Simulation summary

According to r2SCAN on r2SCAN+rVV10 geometries, a surface Ga atom (bonded to 3 O, and to Cl of the adsorbate; 0.1 Å above the adsorbate-free surface's top heavy atom; Ga-O 1.82 to 1.91 Å, Ga-adsorbate Cl 2.22 Å) beside reacted HfCl4 (split into Cl3Hf (on Ga and O) and Cl (on Ga)) on bare β-Ga2O3(010) (coverage 0.73 per nm²) (remark: the surface is metastable, as it has a lower form; other products may be lower) has a net Bader charge of the gallium atom in the ground state of 1.80 e and an atoms-in-molecules (AIM) charge on Ga with the core vacancy present and its charge counted of 2.14 e.
According to r2SCAN on HSE06 geometries, an oxygen–aluminum defect pair (O_C–Al_Si) in 4H-silicon carbide (4H polytype, charge 0, spin 1/2, on the hexagonal site of C and the quasi-cubic site of Si, about C1 symmetry, nucleus: O with 2 Si at 1.77 to 1.78 Å and 1 Al at 1.94 Å, part of the defect, 2.58 Å from the atom with the most spin) has a nuclear quadrupole coupling constant of ¹⁷O of 4.74 MHz and a Voronoi spin population of the atom of 0.104 electrons.
At the DFT-r2SCAN level, a Ga atom (bonded to 4 O at 1.81 to 1.94 Å) in gallium zinc oxide (amorphous, 2 Ga per 1 Zn) (pristine structure from quench run 4) (remark: such values missed their lab check; a learned potential made the glass) shows a ⁷¹Ga quadrupole coupling constant (C_Q) of 23.1 MHz and a η (EFG) of 0.39.
According to DFT-r2SCAN, an In atom (bonded to 6 O; 3.97 Å from the defect) at interstitial H (charge -1; as a hydroxyl; nearest metals In at 2.5 Å, In at 2.7 Å, In at 2.8 Å, Ga at 2.8 Å and Ga at 2.9 Å) in amorphous In-Ga-Zn oxide (In:Ga:Zn = 10:1:1) (remark: not checked against measurements; a learned potential made the glass; it may ionize in a larger cell; metals trap two of the electrons, and in HSE06 such forms are almost never as stable as charge +1; without the cell's charged background, about 0.2 eV higher per unit of positive charge; with the core hole its sign may differ) has a ΔEB(In 1s, initial state) with respect to the pristine-film In average of 0.10 eV and an initial-state In 1s core-level shift (CLS) from the same atom's binding energy in the pristine structure of -0.10 eV.
According to binary-encounter-Bethe (BEB) theory on G0W0 levels//ωB97X-D3(BJ), gaseous La(OH)2 (name: dihydroxolanthanum) (remark: not checked against measurements) has a total electron impact ionisation cross-section at 50 eV of 10.9 Å², a total electron impact ionisation cross-section at 70 eV of 11.2 Å², a total electron impact ionisation cross-section at 100 eV of 10.7 Å², a total electron impact ionisation cross-section at 200 eV of 8.46 Å², a total electron impact ionisation cross-section at 500 eV of 4.99 Å² and a total electron impact ionisation cross-section at 1000 eV of 3.03 Å².
According to DD-r2SCAN, a tungsten interstitial (W_i) in α-aluminium oxide (total spin moment of 2 μB in the +2 charge state and 1 μB in the +1 charge state) has a total mass-weighted distortion ΔQ (+2/+1) of 1.04 amu^½ Å and a max. atomic displacement, +2/+1 of 0.07 angstrom.
According to optB88-vdW on rev-vdW-DF2 geometries, an ordered monolayer of the thiol C8H18S (R-SH → RS* + ½ H2, R = octyl) on clean NiAl(110) surface (surface density 3.46 molecules per nm², 2 in each cell) (remark: this kind of calculation missed its lab check; such changes were mostly too negative; noisy by about 0.05 eV) has a Φ_coated − Φ_uncoated of -1.06 eV.
At the r2SCAN+rVV10 level, the reaction Ta-N + HBr → Ta-Br + H-N of one molecule with one Ta-N bond in amorphous Ta3N5 (at one 1.93 Å bond picked for a low transition state, with the attacked Ta bonded to 6 N, and the leaving N to 2 Ta at an angle of 145° to the bond, in the product) (remark: a learned potential made the glass; other bonds change too; the molecule falls apart with no barrier; the attacked bond doesn't fully break) shows a Bader effective charge of the Ta being attacked of 2.59 e, a net Bader charge on the departing N of -1.40 e, an AIM charge on the bromine atom from the reactant molecule of -0.55 e and a QTAIM charge of the transferred H atom of 0.38 e.
At the ωB97M-V//ωB97X-D3(BJ) level, the gas-phase ligand exchange NbF5 + SiCl(CH3)3 → NbClF4 + SiF(CH3)3 shows an Eckart tunneling coefficient of the highest-lying transition state at 100 °C of 1, an Eckart tunneling coefficient of the highest-lying transition state at 200 °C of 1, an Eckart tunneling coefficient of the highest-lying transition state at 300 °C of 1 and an Eckart tunneling coefficient of the highest-lying transition state at 400 °C of 1.
At the G0W0@ωB97X-D3(BJ)//ωB97X-D3(BJ) level, gaseous InMe2(SMe) (name: (methanethiolato)dimethylindium) shows a vertical ionization energy from occupied level 1 (counted from the HOMO, degenerate levels as one) of 8.7 eV.
At the DD-r2SCAN level, a vacancy–titanium defect pair (V_O–Ti_Mg) in B1 magnesia (most stable geometry for each charge state) (remark: not checked against measurements) shows an ε(-1/0) − Ev of 7.56 eV, a rate of change with pressure of ET − EV for the (0/-1) level of 22 meV/GPa and a pressure coefficient of the energy separation from the (0/-1) level up to the CBM of 42 meV/GPa.
According to HISS, a substitutional palladium dopant (Pd_C) in diamond (carbon) (total spin moment of 2 μB in the 0 charge state and 3 μB in the -1 charge state) (remark: the spin is unsure; such values missed their lab check) has a vertical emission energy for recombination of a conduction band electron with the defect in charge state 0 of 2.01 eV, a vertical photoionization energy for electron emission from charge state -1 of 2.46 eV, a photon energy of vertical emission on hole capture at charge -1, if radiative of 3.56 eV and an optical ionization energy (vertical) for hole detrapping from charge 0 of 4.01 eV.